We ran transition-state theory on r2SCAN+rVV10 on a single P adatom on clean AlN(10-10) (remark: this method missed its lab check on barriers; the search for paths was incomplete; relaxed in another spin state, of nearly the same energy; assumes that the spin changes freely along the path) and found that its k_hop,2 per path, second-easiest direction (T = 25 °C) is 2.5e-22 s⁻¹, its k_hop,2 per path, second-easiest direction (T = 100 °C) is 2.6e-15 s⁻¹, its k_hop,2 per path, second-easiest direction (T = 250 °C) is 2.7e-07 s⁻¹ and its k_hop,2 per path, second-easiest direction (T = 400 °C) is 0.0074 s⁻¹.